Computed values

Within RPBE on r2SCAN geometries, Os impurity in zirconium (Zr) [P6_3/mmc] (remark: the same calculation in r2SCAN missed its lab check on differences between solutes) is found to have an equilibrium vacancy-mechanism diffusion activation energy Q, measured from its lowest-energy site of 2.78 eV.

Sb impurity in titanium (Ti) [P6_3/mmc] was studied in optB86b-vdW on r2SCAN geometries (remark: the same calculation in r2SCAN missed its lab check on differences between solutes), where its equilibrium vacancy-mechanism diffusion activation energy Q, measured from its lowest-energy site equals 2.57 eV.